At the HSE06+BSE level, tetragonal MgSeO₄ (space group I4̄, tetragonal) shows a binding energy Eb of the lowest-energy direct exciton of 2.995 eV, an E_opt (first bright exciton) of 4.573 eV and a real part of the complex refractive index at 589 nm with excitonic effects of 1.576. According to G0W0+BSE, monoclinic Ca₂V₂O₇ (space group C2/m, monoclinic) has a binding energy Eb of the lowest-energy direct exciton of 2.259 eV, an E_opt (first bright exciton) of 3.939 eV and a real part of the complex refractive index at 589 nm with excitonic effects of 1.882.